First-principles data

## Ti2TcFe (P4/mmm), (112) surface
r²SCAN results
surface energy σ: 2.68 J/m^2

## ZrGa2Ge (I-4m2), (101) surface
r²SCAN results
surface energy σ: 0.98 J/m^2

## BaAl2O4 (P6322), (10-12) surface
r2SCAN+rVV10 results
surface energy σ: 1.64 J/m^2

## parawollastonite (CaSiO3) (P21/c), (10-2) surface
r²SCAN results
surface energy σ: 0.89 J/m^2

## Zn8FeGa3O9N3 (P1), (100) surface
r²SCAN results
surface energy σ: 1.19 J/m^2

## 6H-AlN, (10-10) surface
r²SCAN results
surface energy σ: 3.21 J/m^2

## Ta2Co3Al (P63/mmc), (10-11) surface
r²SCAN results
surface energy σ: 2.74 J/m^2

## Ba4SiN4 (P-43n), (111) surface
r2SCAN+rVV10 results
remark: may be polar
surface energy σ: 0.69 J/m^2

## MgB2C2 (Pbcm), (001) surface
r²SCAN results
remark: may be polar
surface energy σ: 1.63 J/m^2

## InAl3Sb4 (Pmn21), (010) surface
r2SCAN+rVV10 results
surface energy σ: 0.61 J/m^2

## Th2Ta2C3 (C2/m), (31-1) surface
GGA-PBEsol results
surface energy σ: 1.43 J/m^2

## Gd3CuO6 (P-1), (1-10) surface
r²SCAN results
surface energy σ: 1.07 J/m^2

## SnClF3 (I41/a), (101) surface
r²SCAN results
surface energy σ: 0.12 J/m^2

## Hf2Zr2HgC3Bi2 (P-3m1), (0001) surface
r²SCAN results
surface energy σ: 0.10 J/m^2

## KLaVO4 (P4/nmm), (001) surface
r²SCAN results
surface energy σ: 0.18 J/m^2

## LiY2SbO6 (P21/c), (011) surface
r²SCAN results
surface energy σ: 1.16 J/m^2

## ordered CuGa0.5Al0.5S2 (I-4), (100) surface
r²SCAN results
surface energy σ: 0.99 J/m^2

## Sr3(SO4)F4 (Pmma), (011) surface
r²SCAN results
surface energy σ: 0.49 J/m^2

## Y5Ta2O12 (C2/m), (11-1) surface
r²SCAN results
surface energy σ: 1.18 J/m^2

## chalcopyrite CuInS2, (102) surface
r²SCAN results
surface energy σ: 0.57 J/m^2

## Ti5C4N (I4/m), (310) surface
r²SCAN results
surface energy σ: 1.66 J/m^2

## AgInZrF8 (P-1), (001) surface
r²SCAN results
surface energy σ: 0.35 J/m^2

## MgAl4As4Te (Cmc21), (130) surface
r2SCAN+rVV10 results
surface energy σ: 0.74 J/m^2

## Ni4GaGe (Pmn21), (010) surface, no spin
r²SCAN results
surface energy σ: 1.77 J/m^2